Simulation summary

CH₃CH₂CH₂(ads) → CH₃CHCH₂(ads) + H(ads) on CoSi(100) with mixed Co/Si termination
functional: harmonic transition-state theory on RPBE//rev-vdW-DF2
log10 of the forward rate coefficient in s⁻¹ at 200 °C: 6.1
log10 of the forward rate coefficient in s⁻¹ at 300 °C: 7.4
log10 of the forward rate coefficient in s⁻¹ at 400 °C: 8.3
log10 of the reverse reaction rate per site in s⁻¹ at unit coverages and 300 °C: 7.6

Co substitutional at the Pt site of freestanding single-layer 1T-PtS₂
functional: r2SCAN+rVV10 with spin–orbit coupling
remark: such values missed their lab check
(+1/0) defect level above the top of the valence band: -0.39 eV
(+1/0) defect level below the bottom of the conduction band: 2.41 eV
ε(+1/0) vs. vacuum: -6.99 eV
(0/-1) defect level above the top of the valence band: 0.88 eV
(0/-1) defect level below the bottom of the conduction band: 1.14 eV
ε(0/-1) vs. vacuum: -5.72 eV